Simulation summary

monoclinic In₂ZrSnF₁₀ [C2/m]; PBEsol (remark: doubtful); harmonic mean of the directional hole effective masses: 1.331 mₑ
Zr4Ir7Ge6 [Im-3m]; PET-OMat-S (machine-learned potential); bulk modulus B: 194 GPa
tetragonal V₅Mo₃ [P4/mmm]; OFR2; DOS within ~0.2 eV of EF: 1.061 states/eV per atom
triclinic C₂₂H₁₂Se₄ [P-1], on the lattice of C22H12S4; DD-RSH-CAM+SOC; calculated smallest valence-to-conduction band gap at the same k-point: 2.876 eV
L12 TiPd₃, +1.2% biaxial strain in the (111) plane; optB88-vdW (remark: doubtful: the average over energy may be far from the value at the Fermi level itself, and can even change the other way); DOS within ~0.2 eV of EF: 0.649 states/eV per atom; mean Fermi speed: 2.020 10⁵ m/s
orthorhombic Fe₄PtNi [Cmmm], -1.6% biaxial strain in the (001) plane; MVS; net magnetization: 2.09 μB per atom
tetragonal MoCrPt₆ [P4/mmm], +2% biaxial strain in the (100) plane; MACE-MPA-0 (machine-learned potential); total energy per atom referenced to zero strain: 11.92 meV/atom; mean in-plane normal stress in the tension-positive convention: 5.880 GPa
tetragonal Lu₆Cu₂ZnAg₃ [I4mm]; r2SCAN; DOS within ~0.4 eV of EF: 0.572 states/eV per atom; polycrystalline shear modulus in the Voigt-Reuss-Hill approximation: 34.80 GPa; Hill Young's modulus EH: 91.37 GPa; C11: 127.9 GPa; C12: 48.63 GPa; C13: 66.00 GPa
tetragonal V₂PdLi [P4/mmm]; PET-OMat-S (machine-learned potential); atomic volume: 13.4 Å^3/atom
tetragonal Ag₂FeCuSb₂O₈ [P-4]; r2SCAN; enthalpy of formation: -0.90 eV atom⁻¹
tetragonal Zr₄Ag₃Au₅ [I4mm]; MACE-MPA-0 (machine-learned potential); polycrystalline shear modulus in the Voigt-Reuss-Hill approximation: 27.14 GPa; Hill Young's modulus EH: 75.19 GPa; C11: 176.8 GPa; C12: 50.87 GPa; C13: 96.81 GPa; C33: 142.2 GPa
monoclinic SnGe₃Se₃Te [Pm], +2.4% biaxial strain in the (001) plane, other dimensions held; r2SCAN+rVV10; average electron effective mass: 0.27 mₑ
orthorhombic YPt₂B₂ [Fddd]; r2SCAN; DOS within ~0.2 eV of EF: 0.378 states/eV per atom
hexagonal FeZn₂Al₆ [P-62m], -1% biaxial strain in the (0001) plane; PET-OMat-S (machine-learned potential); atomic volume: 15.0 Å^3/atom
tetragonal Sr₄Hf₃RuO₁₂ [P4/mmm], on the lattice of Ba4Hf3RuO12; HSE06; maximum site-projected spin moment: 1.663 Bohr magnetons
B3AlN3As [Pmm2]; PBEsol; atomic volume: 9.9 Å^3/atom
orthorhombic Cd₂SnGeP₄ [Ama2], on the lattice of Cd2SnGeAs4; PBEsol; DOS within ~0.4 eV of EF: 0.210 states/eV per atom
orthorhombic Ru₃Pd₃Al₅Sn [Cmm2], +0.5% biaxial strain in the (001) plane; MACE-MPA-0 (machine-learned potential); atomic volume: 14.6 Å^3/atom
trigonal GaAlN₂ [P3m1], P3m1 order with 38% unlike pairs; PBEsol; energy relative to the P3m1 ordering with 25% unlike pairs: 0.789 meV/atom
PbSi7C3Ge5 [R3m], at 12 GPa; HSE12; DOS within ~0.4 eV of EF: 0.055 states/eV per atom
rhombohedral CaNS₃ [R-3]; r2SCAN+rVV10 (remark: doubtful: it includes the strain energy of another functional's geometry); enthalpy of formation: -0.57 eV atom⁻¹
trigonal SrLaPt₂P₂ [P-3m1]; PET-OMat-S (machine-learned potential); bulk modulus B: 92 GPa
triclinic Cu₂Ga₂SSe₃ [P1]; PET-OMat-S+D3(BJ) (machine-learned potential); bulk modulus B: 72 GPa
tetragonal Sc₄CoCu₃ [P4/mmm], -1.2% biaxial strain in the (001) plane; PBEsol+DMFT; calculated bandgap: 0.00 eV